Task: estimate the HSE06-D3(BJ)//r2SCAN+rVV10 result for the reaction Hf(PEt3)* + PEt3(g) → Hf(PEt3)2* at a top Hf atom (originally bonded to 6 F; already out on the surface, 6.3 Å from its lattice site) on fluorinated monoclinic HfO2(-111), with 18.3 F per nm² (in a rebuilt form of the surface, 1.31 nm² cell) (remark: not checked against measurements; crowded by its periodic images; the surface has many rebuilt forms, and lower ones may exist; the surface is metastable, as it has a lower form).
Answer: reaction energy of the ligand's uptake -1.72 eV